Simulation summary

crystal & symmetry & theory & cell parameter a [Å] & lattice parameter b [Å] & cell parameter along the c axis [Å] & ρ [g cm⁻³] & mean nearest-neighbour distance [Å] & closest atom–atom distance [Å] \\
\hline
orthorhombic Au3La3Y2 & Immm & r²SCAN & 3.765 & 5.401 & 22.29 & 8.686 & 3.098 & 2.965 \\